| Crystal | Space group | Theory | Debye temperature from elastic constants [K] |
|---|---|---|---|
| Zn2Y | Imma | SevenNet-0 (machine-learned potential) | 182.5 |